Simulation summary

crystal & case & method & remark & log10(equilibrium coverage) of the molecularly adsorbed species at 250 °C, as a fraction of sites and with reactions neglected \\
\hline
amorphous SiO$_2$ surface with an OH density of 4.1 nm⁻² & bis(cyclopentadienyl)ruthenium adsorbed on a full inhibitor layer of acetic acid (bound by AcOH + OH* → C2H3O2* + H2O; 3.4 per nm²), 10 Pa gas pressure, 1.45 nm² cell & transition-state theory on HSE06-D3(BJ)//r2SCAN+rVV10 & not checked against measurements; one patch of a glass that a learned potential made; the slab has a lower form; with estimated vibrations & -6.5 \\
clean copper (111) surface & tetrakis(dimethylamido)hafnium adsorbed on a full inhibitor layer of hexafluoroacetylacetone (enol) (bound by Hhfac → C5HO2F6* + ½ H2; 2.7 per nm²), less one molecule per cell,, 10 Pa gas pressure, 1.48 nm² cell & transition-state theory on optB88-vdW//r2SCAN+rVV10 & not checked against measurements; the inhibitors move aside, over an unknown barrier; with estimated vibrations & -3.4 \\